Calculated properties

Al2Pt3Ti (P-3m1) | r2SCAN | wavelength (dip in reflectance): 390 nm | reflectance (dip in reflectance): 35 %
Au3Pd6Ni2 (P-1) | r2SCAN | mean Bader charge (Ni): 0.46 e | mean Bader charge (Pd): -0.05 e | mean Bader charge (Au): -0.21 e